First-principles data

r2SCAN predicts that HfGa2-type Al2Ti has an imaginary part of the dielectric constant due to interband transitions at 0.5 eV of 66, an imaginary part of the dielectric constant due to interband transitions at 0.75 eV of 48, an imaginary part of the dielectric constant due to interband transitions at 1 eV of 37, an imaginary part of the dielectric constant due to interband transitions at 1.25 eV of 31, an imaginary part of the dielectric constant due to interband transitions at 1.5 eV of 27 and an imaginary part of the dielectric constant due to interband transitions at 2 eV of 21.